Calculated properties

| Compound | Symmetry | System | Method | Remark | Result |
|---|---|---|---|---|---|
| Ir(CO)3* + AlH3Cl* -> IrH(CO)3* + AlH2Cl* on Al/Ir-terminated IrAl (110) | - | - | rev-vdW-DF2 | this method puts whole depositions too far uphill; a bond is so stretched that an adsorbate may be little more than its pieces | reaction energy (each species adsorbed separately) -0.02 eV |
| bare (111) face of copper | - | reaction HfCp(NMe2)3 → Hf(C5H5)(NMe2)2* + NMe2* (HfCp(NMe2)3 = (cyclopentadienyl)tris(dimethylamido)hafnium) at a full inhibitor layer of 1-octanethiol (bound by OctSH → C8H17S* + ½ H2; 6.1 per nm²), in-plane cell area 1.48 nm², pressure of the gas 10 Pa | transition-state theory on rev-vdW-DF2//r2SCAN+rVV10 | not checked against measurements; a surface atom is drawn up, over an unknown barrier; from a constrained structure, not a true saddle; its electronic state is in doubt; the final products' energy is unknown; with estimated vibrations | log10 of the net rate per site in s⁻¹, ignoring competing reactions (150 °C) -52.7; log10 of the net rate per site in s⁻¹, ignoring competing reactions (250 °C) -43.7; log10 of the net rate per site in s⁻¹, ignoring competing reactions (350 °C) -37.5 |
| CsCl-structured RuAl(110) on both sides of 7.9 C atoms per square nanometre | - | stack given from the bottom upwards, close-packed rows aligned | PBEsol | the same calculation in r2SCAN missed its lab check; an idealized interface; a lower structure may exist | work of separation (at the weakest cut) 4.43 J/m² |
| near-interfacial V_O defect with one N atom added, a-Al2O3 on a-InGaZn4O7 | - | depth in a-InGaZn4O7 = 2.2 Å, relative to interface 1 | HISS | one site in one model; a lower structure may be missing; the passivant doesn't stay bonded at the defect; includes a wider rearrangement of the stack; not checked against measurements | binding energy (positive if bound) relative to a free N atom (Fermi level at the VBM of amorphous InGaZn4O7) 5.49 eV |
| MgO | Fm-3m | S on O's site, net spin 0 μB at charge +4 and 1 μB at charge +3 | DD-r2SCAN | one charge is never the lowest (negative U); an unsure charge correction | transition level above valence band (+4/+3) 2.33 eV; transition level below conduction band (+4/+3) 6.29 eV |
| Pca2₁ HfO2 | - | (001) film at -2% in-plane biaxial strain, single-domain switching via the tetragonal structure | HSE06 on r2SCAN+rVV10 geometries | not checked against measurements | switching barrier 81.9 meV per formula unit |
| gas-phase encounter complex of WCl5 and C6H5OH leading to W(OC6H5)Cl4 and HCl | - | doublet; second reactant: a molecular model of a phenolic hydroxyl; surface modeled: an oxidised carbon mask, or a resist | ωB97X-D3(BJ) | - | W-Cl distance (bond that the reaction breaks) 2.31 Å; W-Cl Mayer bond order (bond that the reaction breaks) 1.04; H-O distance (bond that the reaction breaks) 0.97 Å; H-O Mayer bond order (bond that the reaction breaks) 0.92; W-O distance (bond that the reaction forms) 2.28 Å; W-O Mayer bond order (bond that the reaction forms) 0.32 |
| Ru(0001) surface, no adsorbates or surface termination groups | - | reaction SiH3* → SiH2* + H* (further dissociation; following SiH4 → SiH3* + H*; the grafted Si is bonded to three Ru of the surface), 1.01 nm² supercell | rev-vdW-DF2//r2SCAN+rVV10 | not checked against measurements; other bonds change too; the initial surface has a lower form | reaction energy -0.29 eV |
| interstitial H near the a-ZrO2/a-SiO2 interface | - | 1.3 Å inside a-SiO2 from interface 1, coordinated by 1 O (q = +1) or 1 Si (q = -1) | r²SCAN | one site in one model; its depth differs with its charge; the same calculation in HSE06 missed its lab check | transition level above valence band of amorphous ZrO2 (+1/-1) 2.96 eV |
| one Na atom on free-standing graphene with a divacancy whose 4 rim atoms are each terminated by one H | - | at the first-order saddle point of the penetration path | r2SCAN+rVV10 | the spin state depends on the k-mesh | Hirshfeld moment of Na 0.01 μB; net spin moment 0.99 μB |
| gas-phase reaction HfCpCl3 + HOSiH2OSiH2OH → Hf(OSiH2OSiH2OH)Cl3 + CpH | - | path: direct proton transfer from the second OH; second reactant: a molecular model of a pair of neighbouring silanols; surface modeled: silica | PW6B95-D3(BJ)//ωB97X-D3(BJ) | not checked against measurements | transition-state enthalpy at 298 K (relative to the separated reactants, singlet path, step 2 of 2) 19.2 kJ/mol |
| amorphous 1:2:1 indium-gallium-zinc oxide | - | Zn atom (bonded to 4 O at 1.96 to 2.10 Å), pristine, quenched model 4 | LAK on r2SCAN geometries | such values missed their lab check; a learned potential made the glass | quadrupole coupling C_Q of ⁶⁷Zn 24.1 MHz |
| P21/c Hf0.5Zr0.5O2 with 3.12% of the cations replaced by Sr, charge-balanced by O vacancies at 1.56% site concentration | - | Zr16Hf15SrO63 SQS supercell, one configuration, matched to the polar phase's (001) plane at 0% biaxial strain, own lowest-energy orientation | LDA | not checked against measurements | shortest edge of the pseudocubic cell 5.003 Å; middle edge of the pseudocubic cell 5.207 Å; longest edge of the pseudocubic cell 5.236 Å |
| Ia-3 In2O3 with 9.5×10²⁰ Cl atoms/cm³ occupying 2.08% of the O positions | - | neutral dopants in a periodic supercell, undoped r2SCAN lattice parameters | r²SCAN | not checked against measurements | change from spin-orbit coupling in the Fermi level's depth in the band (undoped host with as many electrons in rigid bands) -0.001 eV |
| CCHCHC on the (111) surface of rhodium | - | - | rev-vdW-DF2 | - | net Bader charge on the adsorbate -0.60 e; work function change on adsorption (one adsorbate per 1.01 nm²) -0.47 eV; highest harmonic wavenumber of the adsorbate 3074 cm-1 |
| indium zinc oxide (amorphous, 1 In per 3 Zn) | - | Zn atom (bonded to 4 O; 3.69 Å from the defect) at interstitial H (charge -1; as a hydroxyl; nearest metals In at 2.3 Å, Zn at 2.4 Å, Zn at 2.6 Å, In at 2.7 Å and Zn at 2.7 Å) | r²SCAN | such values missed their lab check; a learned potential made the glass; it may ionize in a larger cell; metals trap two of the electrons, and in HSE06 such forms are almost never as stable as charge +1 | quadrupole coupling C_Q of ⁶⁷Zn 17.9 MHz; field-gradient asymmetry η 0.46 |
| hydrogen interstitial (H_i) in a-InGaZnO4 quenched at a rate of 270 K/ps | - | sample #7 (168 atoms), Fermi level at the CBM, relative to ½H2 | DD-PBE0 | a learned potential made the glass; not checked against measurements | formation energy at the most stable site (charge +1) -0.70 eV; formation energy at the most stable site (charge -1, counting only the hydride at -1) 0.25 eV |
| amorphous 1:1:4 indium-gallium-zinc oxide | - | Ga atom (neighbours O at 1.83, 1.83 and 1.85 Å; H at 1.69 Å; nearest metal Zn at 2.91 Å; 1.69 Å from the defect) at an O vacancy holding two H (charge +2; as one H on metal and a hydroxyl; the missing O was bonded to 1 Ga and 2 Zn; nearest metals Ga at 1.8 Å, Zn at 1.9 Å, Zn at 2.9 Å, Ga at 3.3 Å and Zn at 3.4 Å) | HSE06 ΔSCF on r2SCAN geometries | not checked against measurements; a learned potential made the glass; without the cell's charged background, about 0.2 eV higher per unit of positive charge | core-level Ga 2p binding-energy shift (relative to its element's mean in the defect-free film) 0.56 eV |
| CH3F adsorbed on Pt(111) | - | - | optB88-vdW//rev-vdW-DF2 | the same calculation in rev-vdW-DF2 missed its lab check | adsorption energy (negative if bound) -0.27 eV; formation energy (against CH4(g), HF(g) and H2(g)) 0.80 eV |
| gaseous Fe(dmae)2 | - | dmae: 2-dimethylaminoethoxo | ωB97M(2)//PBE0-D3(BJ) | a ground state's spin is unsure | energy of the triplet relative to the quintet -18.4 kJ/mol; energy of the broken-symmetry singlet relative to the quintet 26.6 kJ/mol |
| the reaction SiFI2* → SiFI* + I* on Si-terminated TaSi2(10-12) | - | - | r2SCAN+rVV10//rev-vdW-DF2 | the same calculation in rev-vdW-DF2 missed its lab check | activation barrier from the adsorbed reactant 0.11 eV |
| decomposition step of surface-bound cyclic CCH(O)CHCHCHCH to cyclic CCH(O)CCHCHCH plus adsorbed H on Mo(111) | - | - | rev-vdW-DF2 | this method missed its lab check | activation barrier from the adsorbed reactant 0.83 eV |
| gas-phase dissociative ionization e⁻ + GaH(NMe2)2 → GaH(NMe2)⁺ + NMe2 + 2 e⁻ | - | - | PBE0-D3(BJ)//ωB97X-D3(BJ) | not checked against measurements | thermochemical threshold energy at 0 K 9.62 eV |
| an extra Cu atom in amorphous La2O3 | - | charge +2, Fermi level at mid-gap, mean over cells' lowest sites | r²SCAN | not checked against measurements; a learned potential made the glass; the glass settled further in some cells | solution energy (against bulk Cu) 1.55 eV; solution energy (against a free Cu atom) -2.34 eV |